Computed values

DFT-PBEsol gives the (100) surface of GaAl4N5 [I-4] (7.0 Å film) an E_surf of 4.12 J/m2.
DFT-PBEsol predicts that the (100) surface of Li2RaSiS4 [I-42m] (9.9 Å film) has an E_surf of 0.47 J/m2.